DFT results

With DD-RSH-CAM, we obtain for a P-on-O substitution ($\mathrm{P_{O}}$) in Si$_2$ON$_2$ in Cmc2$_1$, #36 (remark: the carriers may be the host's own; a charge may not be stable; a further charge may be stable; this method missed its lab check) a max. stable charge state q of 3 e.
Calculations on scandium-doped Hf$_{0.5}$Zr$_{0.5}$O$_2$ in the polar Pca2_1 phase, Sc on 12.5% of cation sites with compensating V_O on 3.12% of O sites (ε$_{biax}$ = +2%, (001) film, one Hf$_{14}$Zr$_{14}$Sc$_4$O$_{62}$ SQS, monodomain, axes: 1 long, 3 along P (P = 0 in fluorite)) with r2SCAN+rVV10 yield an e33^clamped-ion of 0.47 C/m2, an e33 − e33^(0), with e33^(0) the clamped-ion term of -1.94 C/m2 and a clamped-ion elastic constant C33 of 417 GPa.
Calculations on the gas-phase dipolar dissociation e⁻ + InH$_2$(OH$_2$) → InH$_2$⁻ + H$_2$O⁺ + e⁻ with r2SCAN-D4//ωB97X-D3(BJ) (remark: not checked against measurements) yield a thermochemical threshold at 0 K of 11.44 eV.
Calculations on the reaction HiPr-amd* → iPr-amd* + H* on Si-terminated CoSi2(111) (HiPr-amd: N,N'-diisopropylacetamidine, iPr-amd: N,N'-diisopropylacetamidinate) with r2SCAN+rVV10//rev-vdW-DF2 (remark: not checked against measurements) yield a Δ$_r$E for separately adsorbed species of -0.52 eV.